First-principles data

SnPtS4 (P2/m), sheet, 3 layers; PBE+D3(BJ); cleavage energy: 0.44 J/m2